Crystal, Symmetry, Functional, Cell volume per atom [Å³/atom]
Ru3RhSn8, P422, DFT (r2SCAN), 20
monoclinic PoSe2, C2/m, rVV10, 30